Calculated properties

the reaction AlCpI* → Al(Cp)* + I* on Al/Sc-terminated Al3Sc(111) by rev-vdW-DF2 (remark: this method missed its lab check) -> activation barrier from the adsorbed reactant 0.07 eV
hydrogen-terminated silicon (111) with one Si-H bond per top-layer atom, etch step (*Si)GeCl3 + H2O(g) → *SiH + GeCl3(OH)(g) (H2O breaking the last Ge-Si back bond), 1.15 nm² cell by HSE06-D3(BJ)//r2SCAN+rVV10 (remark: r2SCAN+rVV10 missed its lab check on barriers) -> activation barrier (from the adsorbed state) 2.55 eV, transition-state energy (relative to the separated reactants) 2.32 eV, reverse barrier (from the adsorbed products) 1.91 eV
splitting of chemisorbed SiHI into adsorbed SiI and a hydrogen adatom on Si-terminated Mo3Si(110) by RPBE//rev-vdW-DF2 (remark: the top lies below the separated reactants or products) -> activation barrier from the adsorbed reactant 0.03 eV
dissociation of adsorbed AlH2I into adsorbed AlH2 and I on the Al/Ir-terminated IrAl(110) surface by RPBE//rev-vdW-DF2 (remark: a bond is so stretched that an adsorbate may be little more than its pieces; the barrier may be far too high, as the path may not begin at the reactant's lowest pose; the saddle is mainly another motion than the bond's breaking) -> activation barrier from the adsorbed reactant 0.75 eV
EtNH2 adsorbed on bare C54-TiSi2(001), coverage 0.64 per nm², intact by r2SCAN+rVV10 (remark: the thin slab distorts; the surface is metastable, as it has a lower form) -> shortest bond from adsorbate N to surface Ti 2.24 Å, largest change in C-N bond length on adsorption 0.016 Å
amorphous Ga-Zn oxide (Ga:Zn = 1:2), Ga atom (with a share of the trapped electrons; neighbours O at 1.86, 1.89 and 1.97 Å; nearest metal Zn at 2.35 Å; 3.22 Å from the defect) at an O vacancy holding one H (charge -1; as H on metal; the missing O was bonded to 2 Ga and 1 Zn; nearest metals Zn at 1.6 Å, Ga at 1.8 Å, Zn at 3.0 Å, Ga at 3.2 Å and Zn at 3.3 Å) by r2SCAN meta-GGA (remark: a learned potential made the glass; metals trap two of the electrons, and in HSE06 such forms are almost never as stable as charge +1) -> gain of s electrons in the atom's sphere (relative to the same atom without the defect) 0.13
Σ13(320)[001] symmetric tilt GB in fcc Au by r2SCAN meta-GGA -> radius of the largest interstitial hole, to the nearest nucleus 2.25 Å
amorphous SiO2 with 4.1 OH/nm², reaction O-[C3H9Si]* + MoOF4 → O-MoOF3* + [C3H9Si]F at a full inhibitor layer of (dimethylamino)trimethylsilane (bound by SiMe3(NMe2) + H* → SiC3H9* + C2H7N; 2.8 per nm²), less one molecule per cell,, 1.45 nm² cell, gas at 10 Pa by transition-state theory on rev-vdW-DF2//r2SCAN+rVV10 (remark: not checked against measurements; one patch of a glass that a learned potential made; the slab has a lower form; with estimated vibrations) -> log10 of the rate constant of the reaction from the adsorbed state in s⁻¹ (400 °C) 0.3
the reaction SiH4* + Cl* → SiH3* + HCl* on Si-terminated TiSi(210) (axes b < c < a) by optB88-vdW//rev-vdW-DF2 (remark: the same calculation in rev-vdW-DF2 missed its lab check; only an estimate, as no saddle converged) -> activation barrier from the separately adsorbed reactants 1.39 eV
Mg1 O1 [Fm-3m, No. 225], (2 1 0) slab, 15.9 Å slab, relaxed in the 1×1 cell, cut between atomic planes 0.94 Å apart, with Mg and O outermost on both sides, for the O atom 1.03 Å below the outermost atom by r2SCAN meta-GGA -> outward displacement from the bulk site -0.07 Å, lateral displacement from the bulk site 0.02 Å, Bader charge -1.66 e, shortest O-Mg distance 1.935 Å
tetragonal ZrO2 (P42/nmc), clamped to the polar phase's (001) plane at 0% biaxial strain, in its own lowest orientation by r2SCAN meta-GGA (remark: not checked against measurements) -> shortest edge of the pseudocubic cell 5.072 Å, middle edge of the pseudocubic cell 5.091 Å, longest edge of the pseudocubic cell 5.286 Å
the reaction CNH* → CN* + H* on Si-terminated tetragonal MoSi2(112) by r2SCAN+rVV10//rev-vdW-DF2 (remark: the same calculation in rev-vdW-DF2 missed its lab check) -> activation barrier from the adsorbed reactant 1.30 eV
amorphous InGaZnO4 of low density (4.75 g/cm³), O atom (bonded to 1 In, 1 Ga and 1 Zn; 3.67 Å from the defect) at interstitial H (charge -1; as a hydroxyl; nearest metals Ga at 2.4 Å, Zn at 2.6 Å, In at 2.8 Å, Zn at 3.3 Å and Zn at 3.4 Å) by r2SCAN meta-GGA (remark: such values missed their lab check; a learned potential made the glass; metals trap two of the electrons, and in HSE06 such forms are almost never as stable as charge +1; includes a lasting rearrangement of the glass) -> quadrupole coupling C_Q of ¹⁷O 4.66 MHz, field-gradient asymmetry η 0.57
monoclinic P21/c HfO2 with 6.25% of the cation sites substituted by W and 3.12% left vacant for charge compensation, stress-free, one quasi-random Hf29W2O64 cell by DFT-LDA (remark: not checked against measurements) -> shortest edge of the pseudocubic cell 5.039 Å, middle edge of the pseudocubic cell 5.135 Å, longest edge of the pseudocubic cell 5.184 Å
the reaction AlH(CH3)2Cl* + CoCl* → AlH(CH3)Cl* + Co(CH3)Cl* on Al/Co-terminated CoAl(110) by harmonic transition-state theory on RPBE//rev-vdW-DF2 (remark: the program warned about an electronic state; a lower minimum lies just before the saddle; only an estimate, as no saddle converged; further bonds break past the saddle) -> log10 of the forward rate constant in s⁻¹ (200 °C, per site at unit coverages) 1.5, log10 of the forward rate constant in s⁻¹ (300 °C, per site at unit coverages) 3.3, log10 of the forward rate constant in s⁻¹ (400 °C, per site at unit coverages) 4.5
gas-phase reaction Hf(MeCp)2(CH3)2 + SiH3NHSiH3 → Hf(N(SiH3)2)(MeCp)(CH3)2 + MeCpH, second reactant: a molecular model of an imide bridge; surface modeled: silicon nitride; MeCpH: 1-methylcyclopentadiene by ωB97X-D3(BJ) -> reaction entropy at 298 K and 1 bar 32.3 J/(mol K), zero-point contribution to the reaction enthalpy -7.8 kJ/mol